First-principles data

At the PBEsol on HSE06 geometries level, Pd on Ga's site in β-Ga2O3 (C2/m) (charge -1, spin 1, on the Ga site with 6 O at a mean 2.00 Å, about Cs symmetry, nucleus: Ga with 4 O at 1.84 Å, 3.29 Å from the atom with the most spin) (remark: the sign means little, as η is near 1) shows a quadrupole coupling eQVzz/h of ⁶⁹Ga of -20.8 MHz.
According to DD-PBE0 on HSE06 geometries, the S_N-V_N complex in gallium(III) nitride (charge +1, spin 1/2, about C1 symmetry, nucleus: Ga with 3 N at 1.95 to 1.96 Å and 1 Ga at 2.62 Å, 3.27 Å from the atom with the most spin) has a quadrupole coupling eQVzz/h of ⁶⁹Ga of 31.2 MHz and a net spin on the atom (in its Voronoi cell) of 0.096 electrons.